crystal & space group & system & theory & density of states within about 0.4 eV of the Fermi level [states/eV per atom] \\
\hline
Zr-Ir-Co compound Zr2IrCo3 & R-3m & - & DFT (r2SCAN) & 1.165 \\
SrPt2Si (strontium platinum silicide) & P3212 & La(Sr) center, substituted fraction x = 1/9 & DFT (r2SCAN) & 0.371 \\
Sc-Zr-Al compound Sc2ZrAl6 & P6/mmm & Al(Zr)^{0} center, 54 atoms per supercell & DFT-PBEsol & 0.368 \\
SiSn & Pmna & Al substituting for Sn, 1 in 16 & DFT-PBEsol & 0.127 \\
C2 In1 Se1 Zr4 & P-6m2 & - & r2SCAN+SOC & 0.234 \\
V-Cr-Ir compound V4Cr3Ir & P4/mmm & - & DFT-PBEsol & 0.622 \\
La2Pt4AlGe3 (lanthanum platinum aluminum germanide) & P-4m2 & V(La)^{0} center, 30 atoms per supercell & hybrid DFT (HSE06) & 0.416 \\
Au-Ag-Zn compound Au8AgZn5 & I-4 & - & DFT (LDA) & 0.277 \\